Formula	Space group	Method	Remark	ΔH$_f$ [eV/atom]
Sr$_4$O$_3$	P-43m	TM	-	-2.20
YLa$_3$Se$_8$	Cm	DFT (PBEsol)	-	-1.64
VTiGe	I4/mmm	DFT (PBEsol)	-	-0.63
Hg$_2$Cd$_4$S$_3$Te$_2$Se	Cm	DFT (PBEsol)	-	-0.38
Os$_2$B$_3$	P6$_3$/mmc	HSE06 hybrid DFT	doubtful: it includes the strain energy of another functional's geometry	-0.31
Hf$_2$KN$_3$	P-3m1	r2SCAN meta-GGA	-	-1.70
Cs2AuScH6	Cm	rMS-RPBEl	doubtful: it includes the strain energy of another functional's geometry	-0.20
CsSbCl6	R-3	PET-OMat-S (machine-learned potential)	-	-1.29
Zn$_3$CdSe$_3$Te	R3m	r2SCAN+SOC	doubtful: it includes the strain energy of another functional's geometry	-0.73
TiPt	Cmcm	DFT (PBEsol)	-	-0.92
Cu$_2$CaSiSe$_4$	I-42m	DFT (PBEsol)	-	-0.66
Au$_2$WNb$_2$	I4/mmm	DFT-LDA	-	-0.16
Pb$_4$SrSe$_5$	Immm	r2SCAN meta-GGA	-	-1.02
SbInO3	Pna21	MACE-MPA-0+D3(BJ) (machine-learned potential)	-	-1.61
BiGa$_2$AsO$_8$	Cmmm	SevenNet-0 (machine-learned potential)	-	-1.31
LaPdCuZn	R3m	DFT-LDA	-	-0.45